Relaxed structures from a DFT study of Ti substituting for Al at the coincidence interface of Al3Sc(111) with Ru(0001)

They can include metastable forms and reference structures, such as a clean host or a free molecule. Learned potentials proposed many of the starting structures, and made any amorphous part.

A periodic cell (Al54Ru52Sc18), relaxed in r2SCAN with the first 25 atoms held:
124
Lattice="8.6688 5.0049 0 -8.6688 5.0049 0 0 0 22.5399" pbc="T T T"
Ru -1.45 5.388 18.533
Ru 0.716 7.213 18.533
Ru -1.947 8.177 18.533
Ru -0.723 2.644 18.589
Ru -3.371 3.463 18.593
Ru 3.981 3.914 18.589
Ru -5.94 4.21 18.589
Ru 1.167 4.574 18.629
Ru 6.015 5.798 18.593
Ru -3.961 6.318 18.629
Ru 3.344 6.512 18.593
Ru 0.113 9.886 18.629
Ru 1.996 1.921 18.665
Al 3.461 2.65 20.705
Al -2.259 2.723 20.696
Al 0.632 2.825 20.705
Al 4.818 5.204 20.696
Al -6.774 5.293 20.705
Al 3.428 7.845 20.696
Al -0.73 5.262 20.84
Al -2.417 7.616 20.84
Al 0.465 7.9 20.84
Sc -3.724 5.145 20.895
Sc 7.648 5.263 20.895
Sc 2.064 5.365 20.895
Al 0.552 1.097 0.639
Al 1.999 3.586 0.64
Al -5.235 6.092 0.641
Al -3.778 3.57 0.669
Sc -0.883 3.574 0.657
Sc 4.861 3.59 0.657
Al -2.318 6.084 0.676
Al 0.548 6.119 0.676
Al 3.455 6.112 0.669
Al 6.307 6.1 0.67
Al -0.915 8.583 0.677
Sc 2.005 8.618 0.657
Al -0.896 1.93 3.028
Sc 1.993 1.925 3.009
Al -5.237 4.428 3.028
Al -2.333 4.423 3.037
Al 0.549 4.425 3.025
Al 3.441 4.425 3.028
Al 6.317 4.423 3.037
Al -3.789 6.932 3.025
Sc -0.897 6.931 3.027
Al 1.994 6.942 3.037
Sc 4.883 6.93 3.024
Al 0.548 9.434 3.025
Al -2.346 2.767 5.396
Al 0.544 2.767 5.389
Al 3.44 2.762 5.389
Al -6.681 5.259 5.389
Sc -3.794 5.263 5.4
Al -0.901 5.255 5.383
Sc 1.995 5.26 5.401
Al 4.886 5.265 5.395
Sc 7.771 5.271 5.401
Al -2.349 7.775 5.384
Al 0.557 7.769 5.383
Al 3.434 7.762 5.395
Al -2.373 6.097 7.747
Al 0.561 6.077 7.745
Al -0.889 8.631 7.747
Al 0.523 1.112 7.765
Al -3.826 3.597 7.765
Sc -0.922 3.635 7.759
Al 2.016 3.609 7.763
Sc 4.923 3.599 7.758
Al -5.238 6.072 7.762
Al 3.455 6.07 7.765
Al 6.338 6.135 7.765
Sc 1.967 8.566 7.76
Sc -0.9 6.936 10.037
Sc 1.992 1.932 10.071
Sc 4.874 6.944 10.108
Al -0.88 2.209 10.231
Al -5.495 4.311 10.237
Al 3.668 4.275 10.228
Al 0.56 4.423 10.239
Al -2.558 4.577 10.198
Al 6.552 4.554 10.186
Al 1.97 6.674 10.194
Al -3.796 6.93 10.243
Al 0.535 9.46 10.243
Ru -1.163 1.041 12.333
Ru 3.534 2.361 12.335
Ru 0.841 3.03 12.332
Ru -4.334 4.617 12.34
Ru 2.818 5.093 12.34
Ru -7.054 5.371 12.335
Ru 0.238 5.817 12.314
Ru -2.421 6.496 12.319
Ru -0.497 8.455 12.319
Ru -1.769 3.762 12.375
Ru 5.48 4.246 12.371
Ru 2.287 7.744 12.378
Ru 4.888 6.92 12.557
Ru 1.996 1.919 14.449
Ru -0.661 2.635 14.444
Ru 3.949 3.86 14.444
Ru -5.965 4.263 14.445
Ru 1.299 4.585 14.43
Ru -8.632 4.985 14.431
Ru -1.328 5.367 14.415
Ru -4.016 6.192 14.433
Ru 0.672 7.322 14.414
Ru -2.02 8.077 14.414
Ru -3.318 3.484 14.489
Ru 6.013 5.734 14.487
Ru 3.298 6.541 14.49
Ru -1.069 1.108 16.522
Ru 3.534 2.329 16.524
Ru 0.872 3.048 16.524
Ru -1.772 3.832 16.517
Ru 5.535 4.229 16.518
Ru -4.437 4.676 16.524
Ru 2.824 4.98 16.523
Ru -7.087 5.39 16.524
Ru 0.196 5.753 16.472
Ru -2.453 6.569 16.471
Ru 4.887 6.924 16.517
Ru 2.225 7.713 16.518
Ru -0.421 8.454 16.471

A periodic cell (Al53Ru52Sc18Ti, net moment 1.6 μB), relaxed in r2SCAN with the first 25 atoms held:
124
Lattice="8.6688 5.0049 0 -8.6688 5.0049 0 0 0 22.5399" pbc="T T T"
Ru -1.45 5.388 18.533
Ru 0.716 7.213 18.533
Ru -1.947 8.177 18.533
Ru -0.723 2.644 18.589
Ru -3.371 3.463 18.593
Ru 3.981 3.914 18.589
Ru -5.94 4.21 18.589
Ru 1.167 4.574 18.629
Ru 6.015 5.798 18.593
Ru -3.961 6.318 18.629
Ru 3.344 6.512 18.593
Ru 0.113 9.886 18.629
Ru 1.996 1.921 18.665
Al 3.461 2.65 20.705
Al -2.259 2.723 20.696
Al 0.632 2.825 20.705
Al 4.818 5.204 20.696
Al -6.774 5.293 20.705
Al 3.428 7.845 20.696
Al -0.73 5.262 20.84
Al -2.417 7.616 20.84
Al 0.465 7.9 20.84
Sc -3.724 5.145 20.895
Sc 7.648 5.263 20.895
Sc 2.064 5.365 20.895
Al 0.549 1.097 0.638
Al 1.996 3.587 0.637
Al -5.24 6.095 0.638
Al -3.781 3.569 0.666
Sc -0.888 3.572 0.657
Sc 4.858 3.592 0.65
Al -2.318 6.087 0.673
Al 0.546 6.119 0.674
Al 3.453 6.112 0.668
Al 6.304 6.1 0.667
Al -0.917 8.584 0.675
Sc 2.005 8.618 0.655
Al -0.902 1.934 3.029
Sc 1.985 1.926 3.007
Al -5.242 4.424 3.025
Al -2.334 4.42 3.034
Al 0.548 4.428 3.017
Al 3.434 4.429 3.02
Al 6.315 4.425 3.029
Al -3.793 6.941 3.009
Sc -0.897 6.932 3.025
Al 1.994 6.947 3.039
Sc 4.879 6.93 3.019
Al 0.541 9.436 3.015
Al -2.384 2.78 5.44
Al 0.529 2.772 5.381
Al 3.432 2.778 5.388
Al -6.682 5.26 5.388
Sc -3.796 5.298 5.361
Al -0.909 5.258 5.377
Sc 1.981 5.258 5.394
Al 4.879 5.27 5.385
Sc 7.771 5.27 5.391
Al -2.352 7.787 5.382
Al 0.559 7.774 5.372
Al 3.455 7.774 5.439
Sc 4.916 3.62 7.748
Al -5.248 6.094 7.744
Al -2.39 6.097 7.748
Al 0.551 6.091 7.745
Al 3.472 6.119 7.749
Al 6.3 6.179 7.75
Al -0.915 8.646 7.743
Al 0.509 1.122 7.761
Al 2.026 3.628 7.768
Ti -3.845 3.666 7.841
Sc -0.883 3.65 7.757
Sc 1.914 8.578 7.77
Sc -0.895 6.953 10.047
Sc 1.968 1.937 10.079
Sc 4.857 6.918 10.142
Al -0.908 2.247 10.233
Al -5.47 4.288 10.233
Al 3.628 4.282 10.205
Al 0.558 4.431 10.241
Al -2.59 4.57 10.209
Al 6.554 4.564 10.17
Al 1.955 6.686 10.192
Al -3.79 6.965 10.227
Al 0.539 9.457 10.254
Ru -1.164 1.043 12.318
Ru 3.536 2.356 12.328
Ru 0.841 3.038 12.338
Ru 2.822 5.096 12.34
Ru -7.047 5.365 12.332
Ru 0.241 5.809 12.325
Ru -2.43 6.475 12.304
Ru -0.494 8.454 12.322
Ru -1.767 3.775 12.385
Ru 5.476 4.24 12.354
Ru -4.349 4.619 12.374
Ru 2.283 7.744 12.379
Ru 4.889 6.911 12.566
Ru 1.996 1.92 14.449
Ru -0.663 2.631 14.445
Ru 3.95 3.86 14.44
Ru 1.301 4.585 14.434
Ru -8.632 4.987 14.428
Ru -1.326 5.371 14.418
Ru -4.015 6.195 14.436
Ru 0.67 7.322 14.42
Ru -2.021 8.077 14.41
Ru -3.315 3.487 14.496
Ru -5.967 4.258 14.453
Ru 6.019 5.726 14.485
Ru 3.295 6.54 14.492
Ru -1.069 1.108 16.522
Ru 3.535 2.33 16.524
Ru 0.872 3.049 16.524
Ru -1.769 3.832 16.518
Ru 5.535 4.228 16.517
Ru -4.437 4.678 16.528
Ru 2.827 4.979 16.523
Ru -7.088 5.391 16.524
Ru 0.198 5.753 16.474
Ru -2.451 6.572 16.472
Ru 4.889 6.921 16.517
Ru 2.225 7.711 16.52
Ru -0.423 8.455 16.472

A periodic cell (Al53Ru52Sc18Ti, net moment 1.9 μB), relaxed in r2SCAN with the first 25 atoms held:
124
Lattice="8.6688 5.0049 0 -8.6688 5.0049 0 0 0 22.5399" pbc="T T T"
Ru -1.45 5.388 18.533
Ru 0.716 7.213 18.533
Ru -1.947 8.177 18.533
Ru -0.723 2.644 18.589
Ru -3.371 3.463 18.593
Ru 3.981 3.914 18.589
Ru -5.94 4.21 18.589
Ru 1.167 4.574 18.629
Ru 6.015 5.798 18.593
Ru -3.961 6.318 18.629
Ru 3.344 6.512 18.593
Ru 0.113 9.886 18.629
Ru 1.996 1.921 18.665
Al 3.461 2.65 20.705
Al -2.259 2.723 20.696
Al 0.632 2.825 20.705
Al 4.818 5.204 20.696
Al -6.774 5.293 20.705
Al 3.428 7.845 20.696
Al -0.73 5.262 20.84
Al -2.417 7.616 20.84
Al 0.465 7.9 20.84
Sc -3.724 5.145 20.895
Sc 7.648 5.263 20.895
Sc 2.064 5.365 20.895
Al 0.544 1.099 0.64
Al 1.993 3.585 0.639
Al -5.242 6.094 0.639
Al -3.786 3.573 0.669
Sc -0.89 3.578 0.658
Sc 4.856 3.592 0.651
Al -2.327 6.087 0.674
Al 0.543 6.122 0.673
Al 3.451 6.115 0.667
Al 6.302 6.103 0.668
Al -0.922 8.586 0.676
Sc 1.996 8.62 0.657
Al -0.907 1.931 3.022
Sc 1.979 1.927 3.01
Al -5.246 4.433 3.024
Al -2.34 4.428 3.04
Al 0.534 4.43 3.024
Al 3.439 4.424 3.016
Al 6.308 4.428 3.033
Al -3.8 6.934 3.02
Sc -0.911 6.935 3.018
Al 1.98 6.949 3.035
Sc 4.873 6.936 3.023
Al 0.538 9.434 3.029
Al -2.354 2.778 5.385
Al 0.536 2.78 5.393
Al 3.438 2.761 5.389
Sc 2.011 5.25 5.365
Al -6.697 5.258 5.384
Sc -3.816 5.264 5.393
Al -0.897 5.28 5.417
Al 4.883 5.267 5.397
Sc 7.759 5.286 5.398
Al 0.534 7.744 5.419
Al -2.361 7.778 5.375
Al 3.42 7.759 5.396
Al -2.337 6.108 7.732
Al -0.876 8.583 7.739
Al 0.514 1.107 7.769
Al -3.832 3.601 7.764
Sc -0.956 3.598 7.761
Al 2.011 3.62 7.764
Sc 4.925 3.597 7.756
Ti 0.566 6.048 7.792
Al -5.231 6.089 7.758
Al 3.426 6.063 7.777
Al 6.32 6.119 7.758
Sc 1.98 8.605 7.76
Sc 1.994 1.919 10.082
Sc -0.916 6.952 10.07
Sc 4.895 6.956 10.113
Al -5.484 4.31 10.243
Al 3.685 4.281 10.233
Al 0.577 4.453 10.219
Al -2.563 4.583 10.192
Al 6.566 4.574 10.177
Al 1.964 6.683 10.172
Al -3.8 6.926 10.241
Al 0.545 9.444 10.24
Al -0.865 2.216 10.251
Ru -1.16 1.04 12.342
Ru 3.537 2.363 12.338
Ru 0.844 3.046 12.318
Ru 2.819 5.091 12.34
Ru -7.055 5.366 12.334
Ru 0.236 5.807 12.345
Ru -2.426 6.486 12.326
Ru -0.482 8.463 12.327
Ru -1.766 3.771 12.369
Ru 5.488 4.243 12.364
Ru -4.333 4.615 12.351
Ru 2.284 7.743 12.37
Ru 4.89 6.918 12.556
Ru 1.995 1.919 14.442
Ru -0.658 2.637 14.441
Ru 3.955 3.86 14.445
Ru -5.965 4.26 14.449
Ru 1.302 4.583 14.433
Ru -8.629 4.986 14.435
Ru -1.329 5.365 14.421
Ru -4.016 6.194 14.437
Ru 0.676 7.323 14.418
Ru -2.018 8.077 14.415
Ru -3.315 3.481 14.49
Ru 6.013 5.733 14.486
Ru 3.299 6.542 14.489
Ru -1.069 1.11 16.522
Ru 3.533 2.33 16.523
Ru 0.873 3.047 16.523
Ru -1.771 3.829 16.518
Ru 5.536 4.229 16.518
Ru -4.436 4.674 16.525
Ru 2.828 4.98 16.522
Ru -7.086 5.391 16.524
Ru 0.197 5.753 16.475
Ru -2.453 6.571 16.474
Ru 4.888 6.923 16.517
Ru 2.227 7.712 16.519
Ru -0.421 8.455 16.473

A periodic cell (Al53Ru52Sc18Ti, net moment 1.9 μB), relaxed in r2SCAN with the first 25 atoms held:
124
Lattice="8.6688 5.0049 0 -8.6688 5.0049 0 0 0 22.5399" pbc="T T T"
Ru -1.45 5.388 18.533
Ru 0.716 7.213 18.533
Ru -1.947 8.177 18.533
Ru -0.723 2.644 18.589
Ru -3.371 3.463 18.593
Ru 3.981 3.914 18.589
Ru -5.94 4.21 18.589
Ru 1.167 4.574 18.629
Ru 6.015 5.798 18.593
Ru -3.961 6.318 18.629
Ru 3.344 6.512 18.593
Ru 0.113 9.886 18.629
Ru 1.996 1.921 18.665
Al 3.461 2.65 20.705
Al -2.259 2.723 20.696
Al 0.632 2.825 20.705
Al 4.818 5.204 20.696
Al -6.774 5.293 20.705
Al 3.428 7.845 20.696
Al -0.73 5.262 20.84
Al -2.417 7.616 20.84
Al 0.465 7.9 20.84
Sc -3.724 5.145 20.895
Sc 7.648 5.263 20.895
Sc 2.064 5.365 20.895
Al 0.554 1.098 0.639
Al 2.003 3.587 0.639
Al -5.232 6.094 0.641
Al -3.773 3.569 0.668
Sc -0.877 3.575 0.652
Sc 4.863 3.591 0.657
Al -2.314 6.085 0.676
Al 0.553 6.122 0.675
Al 3.458 6.113 0.668
Al 6.311 6.101 0.669
Al -0.912 8.585 0.678
Sc 2.008 8.621 0.657
Al -0.888 1.93 3.023
Sc 1.998 1.928 3.007
Al -5.234 4.432 3.029
Al -2.318 4.421 3.026
Al 0.557 4.428 3.02
Al 3.449 4.422 3.033
Al 6.327 4.428 3.031
Al -3.785 6.936 3.024
Sc -0.889 6.937 3.027
Al 1.999 6.944 3.032
Sc 4.886 6.93 3.024
Al 0.561 9.44 3.032
Al 3.444 2.739 5.437
Al -2.33 2.763 5.395
Al 0.555 2.769 5.385
Al -6.651 5.281 5.437
Sc -3.755 5.253 5.369
Al -0.882 5.256 5.383
Sc 2.004 5.273 5.393
Al 4.892 5.261 5.385
Sc 7.773 5.271 5.399
Al -2.338 7.776 5.381
Al 0.57 7.78 5.378
Al 3.444 7.771 5.393
Al 2.045 3.569 7.747
Al -2.353 6.099 7.738
Al 0.575 6.06 7.747
Al 0.593 1.114 7.755
Al -3.807 3.597 7.757
Sc -0.895 3.627 7.751
Sc 4.976 3.641 7.758
Ti -5.177 6.068 7.829
Al 3.47 6.066 7.759
Al 6.374 6.146 7.77
Sc 1.971 8.526 7.769
Al -0.864 8.635 7.756
Sc 1.967 1.94 10.119
Sc -0.884 6.945 10.053
Sc 4.878 6.921 10.112
Al -0.884 2.196 10.217
Al 3.683 4.253 10.226
Al -5.45 4.376 10.207
Al 0.547 4.42 10.243
Al -2.541 4.566 10.178
Al 6.583 4.561 10.19
Al 1.986 6.652 10.182
Al -3.831 6.868 10.244
Al 0.564 9.443 10.253
Ru -1.162 1.044 12.335
Ru 2.808 5.087 12.324
Ru 0.227 5.81 12.316
Ru -2.434 6.492 12.313
Ru -0.501 8.462 12.325
Ru 3.53 2.363 12.352
Ru 0.831 3.041 12.352
Ru -1.774 3.757 12.373
Ru 5.476 4.242 12.359
Ru -4.334 4.604 12.354
Ru -7.064 5.366 12.353
Ru 2.281 7.758 12.351
Ru 4.884 6.923 12.555
Ru 3.949 3.864 14.446
Ru -5.966 4.256 14.447
Ru 1.299 4.589 14.436
Ru -1.333 5.366 14.414
Ru -4.016 6.188 14.435
Ru 0.674 7.322 14.41
Ru -2.024 8.076 14.412
Ru 0.029 9.989 14.439
Ru 1.992 1.92 14.454
Ru -0.667 2.636 14.451
Ru -3.316 3.48 14.497
Ru 6.01 5.73 14.482
Ru 3.286 6.542 14.478
Ru -1.073 1.108 16.524
Ru 3.534 2.33 16.524
Ru 0.871 3.049 16.525
Ru -1.773 3.832 16.518
Ru 5.535 4.229 16.518
Ru -4.439 4.674 16.525
Ru 2.826 4.983 16.522
Ru -7.09 5.388 16.525
Ru 0.194 5.755 16.472
Ru -2.454 6.57 16.472
Ru 4.881 6.92 16.515
Ru 2.224 7.71 16.517
Ru -0.424 8.451 16.471

A slab (Al53Ru52Sc18Ti), relaxed in r2SCAN with the first 25 atoms held:
124
Lattice="8.6688 5.0049 0 -8.6688 5.0049 0 0 0 33.41" pbc="T T F"
Ru -1.451 5.388 12.631
Ru 0.715 7.212 12.631
Ru -1.948 8.176 12.631
Ru -0.724 2.643 12.686
Ru -3.372 3.462 12.69
Ru 3.98 3.913 12.686
Ru -5.941 4.21 12.686
Ru 1.166 4.573 12.726
Ru 6.014 5.797 12.69
Ru -3.962 6.317 12.726
Ru 3.343 6.512 12.69
Ru 0.112 9.886 12.726
Ru 1.995 1.92 12.762
Al 3.46 2.649 14.802
Al -2.259 2.723 14.794
Al 0.631 2.825 14.802
Al 4.817 5.203 14.794
Al -6.775 5.292 14.802
Al 3.427 7.845 14.794
Al -0.731 5.261 14.937
Al -2.418 7.616 14.937
Al 0.465 7.899 14.937
Sc -3.725 5.145 14.993
Sc 7.647 5.262 14.993
Sc 2.063 5.365 14.993
Ru -1.111 1.146 6.503
Ru 3.547 2.308 6.502
Ru 0.882 3.063 6.501
Ru -1.789 3.835 6.504
Ru 5.547 4.231 6.504
Ru -4.45 4.615 6.504
Ru 2.884 4.992 6.503
Ru -7.11 5.383 6.501
Ru 0.206 5.763 6.499
Ru -2.447 6.548 6.5
Ru 4.885 6.921 6.505
Ru 2.226 7.691 6.505
Ru -0.44 8.453 6.5
Ru 1.996 1.917 8.514
Ru -0.673 2.674 8.518
Ru -3.346 3.463 8.523
Ru 3.986 3.85 8.519
Ru -5.994 4.233 8.517
Ru 1.317 4.597 8.515
Ru -1.354 5.377 8.508
Ru 6.005 5.769 8.523
Ru -4.012 6.169 8.516
Ru 3.328 6.527 8.523
Ru 0.674 7.295 8.507
Ru -2.001 8.094 8.507
Ru 0.014 9.999 8.514
Ru -1.085 1.122 10.613
Ru 3.532 2.323 10.617
Ru 0.874 3.05 10.616
Ru -1.797 3.832 10.608
Ru 5.548 4.247 10.609
Ru -4.445 4.656 10.614
Ru 2.841 4.984 10.613
Ru -7.094 5.389 10.616
Ru 0.193 5.745 10.581
Ru -2.46 6.573 10.581
Ru 4.883 6.925 10.595
Ru 2.233 7.689 10.608
Ru -0.419 8.456 10.58
Al 0.546 1.099 17.282
Al -3.783 3.567 17.308
Sc -0.886 3.574 17.297
Al 1.993 3.586 17.283
Sc 4.854 3.588 17.299
Al -5.242 6.095 17.282
Al -2.323 6.086 17.319
Al 0.546 6.119 17.317
Al 3.449 6.113 17.309
Al 6.303 6.099 17.308
Al -0.92 8.585 17.319
Sc 1.999 8.622 17.298
Al -0.902 1.931 19.671
Sc 1.981 1.93 19.652
Al -5.248 4.432 19.675
Al -2.336 4.422 19.674
Al 0.544 4.429 19.669
Al 3.431 4.421 19.674
Al 6.312 4.426 19.674
Al -3.8 6.935 19.671
Sc -0.902 6.936 19.667
Al 1.986 6.941 19.674
Sc 4.873 6.928 19.659
Al 0.544 9.441 19.672
Al -2.345 2.759 22.042
Al 0.54 2.762 22.043
Sc -3.774 5.254 22.015
Al -0.898 5.263 22.045
Sc 1.983 5.27 22.04
Al 4.868 5.257 22.025
Sc 7.759 5.268 22.039
Al -2.352 7.767 22.031
Al 0.547 7.779 22.023
Al 3.428 7.773 22.03
Al 3.415 2.731 22.086
Al -6.664 5.293 22.089
Al -3.823 3.645 24.418
Sc -0.914 3.602 24.393
Sc 4.895 3.638 24.371
Al -2.405 6.102 24.418
Al 0.559 6.067 24.43
Al 3.396 6.084 24.432
Al 6.353 6.099 24.429
Al -0.91 8.639 24.429
Sc 1.958 8.566 24.372
Al 0.559 1.092 24.455
Al 1.997 3.583 24.454
Ti -5.233 6.098 24.51
Sc 4.867 6.916 26.716
Sc -0.893 6.951 26.715
Sc 1.934 1.958 26.846
Al -5.214 4.417 26.817
Al -3.767 6.919 26.816
Al -0.946 1.884 26.877
Al 3.385 4.45 26.895
Al 6.331 4.432 26.886
Al -2.412 4.467 26.863
Al 0.563 4.491 26.876
Al 1.99 6.922 26.885
Al 0.501 9.467 26.902

A slab (Al53Ru52Sc18Ti), relaxed in r2SCAN with the first 25 atoms held:
124
Lattice="8.6688 5.0049 0 -8.6688 5.0049 0 0 0 33.41" pbc="T T F"
Ru -1.451 5.388 12.631
Ru 0.715 7.212 12.631
Ru -1.948 8.176 12.631
Ru -0.724 2.643 12.686
Ru -3.372 3.462 12.69
Ru 3.98 3.913 12.686
Ru -5.941 4.21 12.686
Ru 1.166 4.573 12.726
Ru 6.014 5.797 12.69
Ru -3.962 6.317 12.726
Ru 3.343 6.512 12.69
Ru 0.112 9.886 12.726
Ru 1.995 1.92 12.762
Al 3.46 2.649 14.802
Al -2.259 2.723 14.794
Al 0.631 2.825 14.802
Al 4.817 5.203 14.794
Al -6.775 5.292 14.802
Al 3.427 7.845 14.794
Al -0.731 5.261 14.937
Al -2.418 7.616 14.937
Al 0.465 7.899 14.937
Sc -3.725 5.145 14.993
Sc 7.647 5.262 14.993
Sc 2.063 5.365 14.993
Ru -1.111 1.146 6.503
Ru 3.547 2.308 6.502
Ru 0.882 3.063 6.501
Ru -1.789 3.835 6.504
Ru 5.547 4.231 6.504
Ru -4.45 4.615 6.504
Ru 2.883 4.991 6.504
Ru -7.11 5.382 6.5
Ru 0.207 5.763 6.5
Ru -2.447 6.547 6.5
Ru 4.885 6.921 6.505
Ru 2.225 7.691 6.505
Ru -0.44 8.453 6.5
Ru 1.996 1.917 8.514
Ru -0.673 2.674 8.518
Ru -3.346 3.463 8.523
Ru 3.986 3.85 8.519
Ru -5.994 4.233 8.517
Ru 1.317 4.597 8.515
Ru -1.354 5.377 8.508
Ru 6.005 5.769 8.523
Ru -4.012 6.169 8.516
Ru 3.328 6.527 8.523
Ru 0.674 7.295 8.507
Ru -2.001 8.094 8.507
Ru 0.014 9.999 8.514
Ru -1.085 1.122 10.612
Ru 3.532 2.323 10.616
Ru 0.874 3.05 10.616
Ru -1.798 3.832 10.608
Ru 5.548 4.247 10.609
Ru -4.445 4.656 10.614
Ru 2.841 4.984 10.613
Ru -7.094 5.39 10.616
Ru 0.192 5.745 10.581
Ru -2.46 6.573 10.581
Ru 4.883 6.925 10.595
Ru 2.233 7.689 10.608
Ru -0.419 8.456 10.58
Al 0.551 1.096 17.282
Al -3.779 3.565 17.305
Sc -0.882 3.572 17.294
Al 1.999 3.583 17.283
Sc 4.861 3.587 17.295
Al -5.236 6.092 17.283
Al -2.32 6.081 17.319
Al 0.549 6.116 17.319
Al 3.454 6.11 17.309
Al 6.307 6.097 17.311
Al -0.916 8.58 17.318
Sc 2.003 8.617 17.301
Al -0.896 1.929 19.668
Sc 1.993 1.922 19.65
Al -5.234 4.424 19.672
Al -2.332 4.421 19.679
Al 0.55 4.426 19.666
Al 3.438 4.423 19.668
Al 6.315 4.42 19.679
Al -3.789 6.93 19.666
Sc -0.896 6.927 19.672
Al 1.992 6.94 19.685
Sc 4.88 6.927 19.663
Al 0.545 9.432 19.669
Al -2.34 2.764 22.03
Al 0.544 2.757 22.029
Al 3.438 2.758 22.029
Al -6.68 5.257 22.032
Sc -3.784 5.265 22.036
Al -0.895 5.263 22.039
Sc 1.991 5.254 22.044
Al 4.875 5.263 22.038
Sc 7.763 5.266 22.037
Al -2.346 7.769 22.03
Al 0.548 7.761 22.045
Al 3.435 7.76 22.045
Al 0.511 1.084 24.439
Al -3.784 3.628 24.422
Sc -0.897 3.594 24.368
Al 1.99 3.624 24.434
Sc 4.875 3.595 24.368
Al -5.202 6.09 24.437
Al -2.354 6.091 24.427
Al 6.331 6.093 24.426
Al -0.906 8.635 24.424
Sc 1.99 8.612 24.382
Al 0.601 6.094 24.489
Al 3.377 6.093 24.49
Sc 1.99 1.933 26.728
Sc -0.915 6.948 26.738
Sc 4.893 6.947 26.74
Al -2.357 4.462 26.845
Al 6.335 4.46 26.847
Al -0.875 1.908 26.873
Al -5.177 4.441 26.857
Al 0.559 4.474 26.876
Al 3.418 4.477 26.872
Al -3.812 6.914 26.872
Ti 1.989 6.981 26.923
Al 0.488 9.443 26.857

A slab (Al53Ru52Sc18Ti), relaxed in r2SCAN with the first 25 atoms held:
124
Lattice="8.6688 5.0049 0 -8.6688 5.0049 0 0 0 33.41" pbc="T T F"
Ru -1.451 5.388 12.631
Ru 0.715 7.212 12.631
Ru -1.948 8.176 12.631
Ru -0.724 2.643 12.686
Ru -3.372 3.462 12.69
Ru 3.98 3.913 12.686
Ru -5.941 4.21 12.686
Ru 1.166 4.573 12.726
Ru 6.014 5.797 12.69
Ru -3.962 6.317 12.726
Ru 3.343 6.512 12.69
Ru 0.112 9.886 12.726
Ru 1.995 1.92 12.762
Al 3.46 2.649 14.802
Al -2.259 2.723 14.794
Al 0.631 2.825 14.802
Al 4.817 5.203 14.794
Al -6.775 5.292 14.802
Al 3.427 7.845 14.794
Al -0.731 5.261 14.937
Al -2.418 7.616 14.937
Al 0.465 7.899 14.937
Sc -3.725 5.145 14.993
Sc 7.647 5.262 14.993
Sc 2.063 5.365 14.993
Ti 3.345 6.529 4.821
Ru -1.134 1.139 6.5
Ru 3.539 2.309 6.499
Ru 0.886 3.083 6.499
Ru -1.778 3.829 6.503
Ru 5.557 4.22 6.484
Ru -4.444 4.626 6.487
Ru 2.851 4.891 6.454
Ru -7.092 5.368 6.499
Ru 0.199 5.765 6.481
Ru -2.45 6.544 6.497
Ru 4.994 6.952 6.453
Ru 2.145 7.766 6.452
Ru -0.437 8.47 6.499
Ru 1.992 1.923 8.516
Ru -0.675 2.668 8.52
Ru -3.359 3.487 8.538
Ru 4.013 3.852 8.531
Ru -5.968 4.241 8.53
Ru 1.296 4.615 8.528
Ru -8.647 4.998 8.515
Ru -1.359 5.382 8.511
Ru 6 5.744 8.536
Ru -4.006 6.173 8.519
Ru 3.329 6.53 8.525
Ru 0.663 7.272 8.519
Ru -2.002 8.087 8.509
Ru -1.083 1.124 10.61
Ru 3.53 2.321 10.614
Ru 0.873 3.048 10.613
Ru -1.793 3.833 10.607
Ru 5.546 4.249 10.624
Ru -4.444 4.657 10.63
Ru 2.844 4.984 10.607
Ru -7.095 5.393 10.614
Ru 0.193 5.746 10.597
Ru -2.458 6.575 10.585
Ru 4.886 6.927 10.591
Ru 2.232 7.691 10.603
Ru -0.419 8.459 10.577
Al 0.552 1.096 17.28
Al -3.777 3.568 17.305
Sc -0.88 3.574 17.293
Al 2 3.585 17.284
Sc 4.861 3.59 17.293
Al -5.235 6.094 17.281
Al -2.317 6.083 17.314
Al 0.55 6.118 17.317
Al 3.454 6.112 17.307
Al 6.308 6.1 17.306
Al -0.914 8.583 17.317
Sc 2.005 8.618 17.298
Al -0.896 1.924 19.662
Sc 1.994 1.92 19.652
Al -5.236 4.422 19.673
Al -2.332 4.421 19.673
Al 0.549 4.427 19.666
Al 3.441 4.426 19.668
Al 6.318 4.421 19.674
Al -3.785 6.926 19.659
Sc -0.894 6.93 19.666
Al 1.993 6.941 19.684
Sc 4.882 6.931 19.656
Al 0.548 9.43 19.67
Al -2.344 2.758 22.027
Al 0.54 2.756 22.017
Al 3.446 2.757 22.016
Al -6.677 5.257 22.047
Sc -3.785 5.263 22.034
Al -0.897 5.273 22.042
Sc 1.993 5.255 22.04
Al 4.881 5.274 22.041
Sc 7.767 5.263 22.036
Al -2.338 7.764 22.026
Al 0.557 7.768 22.043
Al 3.43 7.767 22.043
Sc -0.909 3.593 24.349
Sc 4.892 3.593 24.346
Al 0.514 1.092 24.418
Al -3.797 3.606 24.428
Al 1.992 3.599 24.402
Al -5.203 6.101 24.414
Al 0.568 6.072 24.442
Al 3.416 6.071 24.439
Al -0.888 8.612 24.429
Sc 1.992 8.59 24.449
Al -2.374 6.082 24.457
Al 6.352 6.084 24.454
Sc 1.99 1.96 26.705
Sc -0.85 6.963 26.746
Sc 4.83 6.964 26.746
Al 0.538 4.398 26.835
Al 3.442 4.401 26.831
Al -5.105 4.589 26.781
Al 0.419 9.589 26.785
Al -0.926 1.958 26.893
Al -2.331 4.472 26.905
Al 6.312 4.469 26.907
Al -3.759 6.965 26.898
